Calculated properties

SevenNet-l3i5 (machine-learned potential) run on tetragonal MnFeCo₃Ni₃ in P4mm, ε_biax = +2.25% in the (001) plane, all other strains zero finished: E_strained − E_unstrained = 8.813 meV per atom, mean biaxial stress (tension positive) = 5.435 GPa
PBE+D3(BJ) run on monoclinic Al₈Te₃Se₃S₂ in Pm finished: conduction-band effective mass = 0.56 m_0